{"compound": "Ba2Mg4Si3GeO14", "space_group": "Pm, #6", "method": "MACE-MPA-0 (machine-learned potential)", "remark": "without LO-TO splitting", "highest Γ-point phonon frequency [1/cm]": 964}
{"compound": "CO2-III", "system": "at 1 GPa", "method": "HSE06+BSE", "exciton binding energy (lowest direct state) [eV]": 4.729, "refractive index at λ = 589 nm from the Bethe–Salpeter equation": 1.534, "experimental value": "CO2 (solid, Pa-3) at ambient pressure: refractive index 1.41 (at 589 nm)"}
{"compound": "AlB2-type VB2", "space_group": "P6/mmm, #191", "system": "under biaxial strain of -0.8% in the (0001) plane", "method": "PBEsol", "wavenumber of the lowest-lying optical phonon at the Brillouin zone centre (negative if imaginary) [1/cm]": 494.1}
{"compound": "Nb2VPt", "space_group": "P42/mmc, #131", "system": "ferromagnetic", "method": "HSE06", "remark": "doubtful", "ΔHf [eV atom⁻¹]": -0.51}
{"compound": "Cd5Hg3S7Te", "space_group": "Cm", "method": "HSE06", "volume per atom [Å³/atom]": 26.8}
{"compound": "AuPbTeF", "space_group": "P4/nmm", "method": "HSE06", "calculated energy gap [eV]": 0.95}
{"compound": "NaCaCoH6", "space_group": "F-43m, #216", "method": "HSE06", "ΔHf [eV atom⁻¹]": -0.47}
{"compound": "Cs3H2F", "space_group": "Immm, #71", "method": "PBEsol", "wavenumber of the lowest-lying optical phonon at the Brillouin zone centre (negative if imaginary) [1/cm]": 38.56, "absorption edge at α = 10 μm⁻¹ [eV]": 3.405, "R at 589 nm [%]": 9.567, "n at 589 nm": 1.896, "589 nm extinction coefficient": 0.000, "n at 193 nm": 1.696}
{"compound": "GeCl3F3Si", "space_group": "C2/m", "method": "r2SCAN+D3(BJ)", "average electron effective mass [m_0]": 0.86}
{"compound": "Ba2Zn2Se3S", "space_group": "C2/m, #12", "method": "r2SCAN", "volume per atom [Å³/atom]": 34.6}
{"compound": "InSe", "space_group": "C2/m, #12", "system": "ε_biax = -1.5% in the (100) plane, all other strains zero", "method": "HSE06+D3", "calculated direct gap Eg,dir [eV]": 2.102, "directionally averaged hole effective mass (harmonic mean) [m_0]": 0.322, "energy difference ΔE with respect to the unstrained lattice [meV atom⁻¹]": 2.715, "average of the two in-plane principal stresses (tension taken as positive) [GPa]": -1.056, "experimental value": "unstrained InSe (hexagonal): hole mass 0.5 m_e (in the basal plane); unstrained InSe (rhombohedral, R3m): smallest direct gap 1.35 eV"}
{"compound": "YGe2", "space_group": "C2/m", "method": "LDA", "DOS within ~0.2 eV of EF [states/eV per atom]": 0.447}